{"formula": "Nb2SSeTe2", "sg": "P3m1", "case": "P3m1 ordering, 31% unlike pairs", "xc": "vdW-DF3-opt1", "remark": "doubtful: it includes the strain energy of another functional's geometry", "energy relative to the P3m1 order with 8% unlike pairs [meV/atom]": 0.979}
{"formula": "NiSbSe4", "sg": "C2/m", "case": "at p = 2 GPa", "xc": "rVV10", "volume [Å³ per atom]": 22.4}
{"formula": "Co4Cu3", "sg": "I4/mmm", "xc": "r²SCAN", "bulk modulus [GPa]": 181}
{"formula": "B8N2AsP3Sb2", "sg": "C2", "xc": "r2SCANh", "computed smallest direct gap [eV]": 2.091, "median energy of the optical transitions [eV]": 6.204}
{"formula": "HgInBr4", "sg": "P-1", "xc": "HSE06+D3(BJ)", "computed smallest direct gap [eV]": 3.405, "hole mass (harmonic mean over directions) [m_e]": 1.161}
{"formula": "Ca3Cu2Hg2P4", "sg": "P-3m1", "xc": "vdW-DF2", "energy of formation [eV per atom]": -0.64}
{"formula": "SeBr3", "sg": "Cm", "case": "at p = 3 GPa", "xc": "HSE06+D3", "volume [Å³ per atom]": 27.4}
{"formula": "Ga5NPAs3", "sg": "P1", "case": "P1 order with 40% unlike pairs", "xc": "PET-OMat-S (machine-learned potential)", "energy relative to the Cm order with 42% unlike pairs [meV/atom]": 3.199}
{"formula": "Ga6NP4As", "sg": "P3m1", "xc": "HSE06", "computed smallest direct gap [eV]": 0.291}
{"formula": "Rb2KCu3Bi2", "sg": "R-3m", "xc": "LDA", "hole mass (harmonic mean over directions) [m_e]": 0.625, "median energy of the optical transitions [eV]": 2.541}
{"formula": "Hf4NiGa", "sg": "P4/mcc", "xc": "SevenNet-0 (machine-learned potential)", "bulk modulus [GPa]": 119}
{"formula": "HfTi2Te6", "sg": "P-31m", "case": "-2.4% biaxial strain in the (0001) plane", "xc": "rev-vdW-DF2", "volume [Å³ per atom]": 26.8}
{"formula": "Fe4Cd3Ge", "sg": "P4/mmm", "case": "on the lattice of Fe4Al3Ge", "xc": "PBEsol+DMFT", "largest lasting moment of a d shell in the paramagnet [μB]": 1.373, "largest instantaneous moment of a d shell [μB]": 2.010, "mass enhancement of the quasiparticles": 2.652}
{"formula": "V4C2InSn", "sg": "P-6m2", "xc": "MACE-MPA-0 (machine-learned potential)", "elastic constant C44 [GPa]": 49.95, "Poisson's ratio (Hill average)": 0.288, "longitudinal speed of sound in a polycrystal [km/s]": 5.655, "transverse speed of sound in a polycrystal [km/s]": 3.084, "elastic Debye temperature [K]": 429.2}
{"formula": "Sc6SnGeO4", "sg": "C2/m", "xc": "SevenNet-l3i5 (machine-learned potential)", "remark": "without LO-TO splitting", "top optical phonon [cm⁻¹]": 372}
{"formula": "Ti5In", "sg": "Cmmm", "case": "+0.75% [010] uniaxial strain", "xc": "PET-MAD-S 1.6 (machine-learned potential)", "volume [Å³ per atom]": 17.9}